{"compound": "GaGe5Pt3", "space_group": "Imm2", "method": "r²SCAN", "net moment [μB per atom]": 0.00}
{"compound": "AgLuSe2", "space_group": "Pnma", "method": "HSE06", "net moment [μB per atom]": 0.00}
{"compound": "InMo4N2Pd", "space_group": "P2/m", "method": "r²SCAN", "net moment [μB per atom]": 0.00}
{"compound": "C2Nb2Zr", "space_group": "Fddd", "method": "r²SCAN", "net moment [μB per atom]": 0.00}
{"compound": "As16Cd6CuMo", "space_group": "I222", "method": "r²SCAN+rVV10", "net moment [μB per atom]": 0.00}
{"compound": "Cs2Lu2Ti3O10", "space_group": "C2/c", "method": "r²SCAN+U+rVV10", "net moment [μB per atom]": 0.00}
{"compound": "BiInS5Sr2", "space_group": "Cmc21", "method": "r²SCAN+rVV10", "net moment [μB per atom]": 0.00}
{"compound": "AgCu15PbS32Sn8Zn7", "space_group": "P1", "method": "r²SCANh", "net moment [μB per atom]": 0.00}